amorphous SiO2 with 4.1 OH per nm², reaction O-H* + RuCpEt(CO)2 → O-Ru(C5H5)(CO)2* + C2H6 (RuCpEt(CO)2 = dicarbonyl(cyclopentadienyl)(ethyl)ruthenium) at a full inhibitor layer of (dimethylamino)trimethylsilane (bound by SiMe3(NMe2) + H* → SiC3H9* + C2H7N; 2.8 per nm²), 1.45 nm² cell, gas at 10 Pa by transition-state theory on r²SCAN+rVV10 (remark: not checked against measurements; from a constrained structure, not a true saddle; one patch of a glass that a learned potential made; the final products' energy is unknown; the slab has a lower form; with estimated vibrations) -> log10 of the net rate per site in s⁻¹, ignoring competing reactions (150 °C) -39.8, log10 of the net rate per site in s⁻¹, ignoring competing reactions (250 °C) -32.4, log10 of the net rate per site in s⁻¹, ignoring competing reactions (350 °C) -27.4